First-principles data

La2S2Te (space group #71) | TPSSh | calculated band gap E_g: 2.71 eV
Fe3Pt2Ni (space group C2/m), at 9 GPa | HSE06 | calculated band gap E_g: 0.00 eV